Computed values

DFT (r2SCAN) run on AlGaP₂ (space group C2), Pb replacing Al (site 2 of 3), 1 in 9 finished: lattice parameter a = 5.501 Å, lattice constant b = 16.53 Å, length of lattice vector c = 5.512 Å, avg. dopant–NN distance (4 neighbors) = 2.655 Å, per-atom volume change ΔV/V_0 = 2.308 %
r2SCAN+D3(BJ) run on stibnite Sb2S3 (space group Pnma), In substituting for Sb (5-fold site), 1 in 16 finished: lattice parameter a = 11.51 Å, lattice constant b = 3.821 Å, length of lattice vector c = 11.19 Å, avg. dopant–NN distance (5 neighbors) = 2.593 Å, per-atom volume change ΔV/V_0 = 0.036 %
DFT (r2SCAN) run on AgRhTe₄ (space group P2/m), Cu replacing Ag, 1 in 4 finished: lattice parameter a = 5.329 Å, lattice constant b = 4.063 Å, length of lattice vector c = 7.428 Å, avg. dopant–NN distance (6 neighbors) = 2.781 Å, per-atom volume change ΔV/V_0 = -1.171 %
r2SCAN+D3(BJ) run on TiTe2 (space group P63mc), As substituting for Te (site 1 of 2), 1 in 16 finished: lattice parameter a = 3.759 Å, length of lattice vector c = 13.29 Å, avg. dopant–NN distance (3 neighbors) = 2.512 Å, per-atom volume change ΔV/V_0 = -1.360 %
DFT (r2SCAN) run on Heusler AlCo₂Ta finished: lattice parameter a = 5.921 Å [observed: a = 5.927 Å (L2_1 (Heusler))]
r2SCAN+rVV10 run on MoS₂Se₂W (space group Pmm2) finished: lattice parameter a = 3.235 Å, lattice constant b = 12.80 Å, length of lattice vector c = 5.604 Å
rVV10 run on SSe₇Sn₃Zr (space group P1), N replacing Se (site 1 of 7), 1 in 14 finished: lattice parameter a = 3.907 Å, lattice constant b = 6.804 Å, length of lattice vector c = 12.19 Å, avg. dopant–NN distance (3 neighbors) = 2.362 Å, per-atom volume change ΔV/V_0 = -2.489 %
DFT (r2SCAN) run on alpha-Ga₂O₃ (space group R3̄c), Hf replacing Ga, 6.25% Hf finished: lattice parameter a = 5.044 Å, length of lattice vector c = 13.60 Å, avg. dopant–NN distance (6 neighbors) = 2.079 Å, per-atom volume change ΔV/V_0 = 3.644 %
DFT (r2SCAN) run on Ruddlesden-Popper Ba₂O₄Zr, Ir replacing Zr, 1 in 5 finished: lattice parameter a = 4.161 Å, length of lattice vector c = 13.43 Å, avg. dopant–NN distance (6 neighbors) = 2.033 Å, per-atom volume change ΔV/V_0 = -1.977 %
DFT (r2SCAN) run on AgAl₇ (space group Fm3̄m), Sn replacing Al (next to 2 Ag and 10 Al), 1 in 28 finished: lattice parameter a = 8.075 Å, avg. dopant–NN distance (12 neighbors) = 2.936 Å, per-atom volume change ΔV/V_0 = 2.112 %
DFT (r2SCAN) run on Ag2In2GeO6 (space group C2/m) finished: lattice parameter a = 5.431 Å, lattice constant b = 9.467 Å, length of lattice vector c = 6.272 Å
DFT-PBEsol run on V2W, (10-10) film, about 11 Å thick ({211} on the underlying cubic axes) finished: lattice parameter a = 2.668 Å, lattice constant b = 4.243 Å, average nearest-neighbor distance ⟨d_NN⟩ = 2.484 Å, thickness d from the bottommost to the topmost atom = 9.440 Å
DFT (r2SCAN) run on CaNbRh₂ (space group P4/mmm) finished: lattice parameter a = 3.173 Å, length of lattice vector c = 7.302 Å, volumetric mass density = 7.651 g cm⁻³, average nearest-neighbor distance ⟨d_NN⟩ = 2.789 Å, shortest interatomic contact = 2.671 Å
DFT (r2SCAN) run on Ba₃Br₂Fe₂O₅ (space group I2₁3), F replacing O (4-fold site), 1 in 10 (remark: not the ground state) finished: lattice parameter a = 10.12 Å, average nearest-neighbor distance at the doped site = 2.052 Å, per-atom volume change ΔV/V_0 = 0.001 %
DFT (r2SCAN) run on B1 CdO, Na replacing Cd, 6.25% Na finished: lattice parameter a = 4.695 Å, avg. dopant–NN distance (6 neighbors) = 2.405 Å, per-atom volume change ΔV/V_0 = -0.677 %
DFT (r2SCAN) run on hexagonal BCdLiO₃, In replacing Cd, 1 in 6 finished: lattice parameter a = 8.303 Å, length of lattice vector c = 3.295 Å, avg. dopant–NN distance (5 neighbors) = 2.211 Å, per-atom volume change ΔV/V_0 = 1.063 %